{"formula": "bare Cu(111)", "case": "ordered monolayer of the thiol C6H6S (R-SH → RS* + ½ H2, R = phenyl), 5.21 molecules per nm², 2 per cell", "xc": "BEEF-vdW on rev-vdW-DF2 geometries", "remark": "not checked against measurements; without the metal adatoms that real thiolates bind", "ΔE_rxn per molecule (vs uncoated surface + gas, negative if favourable) [eV]": -0.52}